DFT results

## MoSeS in #187
r2SCAN+rVV10 shifted to the HSE06 gap results
calculated offset of the absorption onset above the band gap: 0.84 eV
direct absorption onset at α = 10 μm⁻¹: 2.07 eV
absorption coefficient at 589 nm from direct transitions: 13 per μm
ideal solar cell efficiency for a 0.5 μm thick absorber with direct absorption only: 12.9 %